orthorhombic Bi1 In1 Sb2 Te6 in Imm2, applied [001]–[010] shear of +2.4% | DFT (r2SCAN) | density of states within about 0.2 eV of the Fermi level: 0.439 states/eV per atom | energy relative to the unstrained cell: 0.055 meV/atom | shear stress: 0.048 GPa